At the DFT-r2SCAN level, a nanosheet of PtNbSeSTe2 shows a D(E) averaged from about 0.4 eV below to about 0.4 eV above EF of 0.481 states/eV per atom and a mixing energy relative to isostructural NbPtSe2Te2 and NbPtS2Te2 sheets of 3.584 meV atom⁻¹. According to r2SCAN+rVV10, a neutral N interstitial defect in GaIn3La3 [P-1] (28 atoms per supercell) has a D(E) averaged from about 0.4 eV below to about 0.4 eV above EF of 0.711 states/eV per atom. According to DFT-PBEsol, Al8Ge [I4/mmm] (remark: doubtful) has a D(E) averaged from about 0.4 eV below to about 0.4 eV above EF of 0.445 states/eV per atom. According to HISS, a neutral Nb vacancy in TaNbFe2B2 [Amm2] (30-atom cell) has a D(E) averaged from about 0.4 eV below to about 0.4 eV above EF of 0.211 states/eV per atom, a spin polarization near the Fermi level of -10.99 %, a net spin magnetisation per cell of 25.67 Bohr magnetons and a highest spin moment of any atom of 3.129 Bohr magnetons. At the DFT-HSE06 level, Ni3IrSc2 [R-3m] shows a D(E) averaged from about 0.4 eV below to about 0.4 eV above EF of 0.591 states/eV per atom, a VRH shear modulus G of 59.87 GPa, a Young's modulus (Voigt–Reuss–Hill average) of 160.9 GPa, a second-order elastic constant C11 of 265.0 GPa, a second-order elastic constant C12 of 138.6 GPa and a second-order elastic constant C13 of 118.5 GPa. According to DFT-r2SCAN, vanadium replacing Ti in Mo3TiSi2C6 [P3m1] (1-in-4 replacement) has a D(E) averaged from about 0.4 eV below to about 0.4 eV above EF of 0.435 states/eV per atom. According to DFT-HSE06, Sn2AuNi2 [P3m1] has a D(E) averaged from about 0.4 eV below to about 0.4 eV above EF of 0.284 states/eV per atom. At the DFT-PBEsol level, neutral antisite Ir on the Co sublattice (next to 6 Co and 6 Ir) in Co5Ir3 [I4/mmm] (32 atoms per supercell) shows a D(E) averaged from about 0.4 eV below to about 0.4 eV above EF of 1.370 states/eV per atom, a spin polarization near the Fermi level of -7.47 %, a net spin magnetisation per cell of 24.84 Bohr magnetons and a highest spin moment of any atom of 1.554 Bohr magnetons. According to DFT-PBEsol, LaY3Sb3Bi [Immm] (remark: doubtful: the average over energy may be far from the value at the Fermi level itself, and can even change the other way) has a D(E) averaged from about 0.4 eV below to about 0.4 eV above EF of 0.182 states/eV per atom. At the DFT-HSE06 level, Li4Cu [I4/m] shows a D(E) averaged from about 0.4 eV below to about 0.4 eV above EF of 0.335 states/eV per atom. According to HSEsol, a neutral In-site vacancy (site 1 of 3) in Al3In3N4As2 [Cm] (36 atoms per supercell) has a D(E) averaged from about 0.4 eV below to about 0.4 eV above EF of 0.114 states/eV per atom. At the DFT-HSE06 level, Ta3CN2 [P-6m2] shows a D(E) averaged from about 0.4 eV below to about 0.4 eV above EF of 0.293 states/eV per atom. According to r2SCAN+rVV10, Ga8Cu3Ge4 [C2] has a D(E) averaged from about 0.4 eV below to about 0.4 eV above EF of 0.270 states/eV per atom and a mixing enthalpy with respect to P3121 CuGe4 and P3121 CuGa4 of -44.87 meV atom⁻¹. According to LAK, a neutral Mg vacancy (site 2 of 2) in Mg7TiH16 [Fm-3m] (24-atom cell) has a D(E) averaged from about 0.4 eV below to about 0.4 eV above EF of 0.111 states/eV per atom, a net spin magnetisation per cell of 0.666 Bohr magnetons and a highest spin moment of any atom of 0.528 Bohr magnetons. According to DFT-r2SCAN, Ni replacing Si in Sc5SiS4 [I4/m] (1-in-4 replacement) has a D(E) averaged from about 0.4 eV below to about 0.4 eV above EF of 0.397 states/eV per atom. At the WC level, Pt replacing Ni in Ni4Co4Fe [I4/mmm] (1-in-12 replacement) shows a D(E) averaged from about 0.4 eV below to about 0.4 eV above EF of 1.096 states/eV per atom, a spin polarization near the Fermi level of -61.98 %, a net spin magnetisation per cell of 34.87 Bohr magnetons and a highest spin moment of any atom of 2.736 Bohr magnetons.